HSEsol predicts that BiIn₂Se (R3̄m) has a calculated band gap of 0.0 eV. HSE06+D3(BJ) gives TiW₂S₆ (P6̄m2) a calculated band gap of 0.0 eV. DFT (LDA) predicts that Hf3ZrO8 (P-4m2) has a calculated band gap of 4.3 eV. hybrid DFT (HSE06) gives Cd6ZnS2Se5 (R3m) a calculated band gap of 1.6 eV. HSE06+D3(BJ) predicts that Po3Bi2 (R-3m) has a calculated band gap of 0.0 eV. optPBE-vdW predicts that Ta₂NiSe₆ (C2/m) has a calculated band gap of 0.0 eV. GW (G₀W₀@PBE) gives CaSO₄ (I4₁/a) (cell parameters taken from CaSeO₄) a calculated band gap of 8.4 eV. hybrid DFT (HSE06) gives InAl5As3P3 (P3m1) (-0.75% uniaxial strain along [11-20]) a calculated band gap of 1.2 eV. HSE06+D3 predicts that C₁₀H₈Br₂F₂Sb₂Pt (P1̄) has a calculated band gap of 1.0 eV. hybrid DFT (HSE06) gives RhIr₂Te₈ (P1̄) a calculated band gap of 0.0 eV. r2SCAN+rVV10 gives SnSi₄C (P3m1) (-2% biaxial strain parallel to (0001)) a calculated band gap of 0.0 eV. hybrid DFT (HSE06) gives SnCa₄GeS₆ (C2/m) a calculated band gap of 2.0 eV.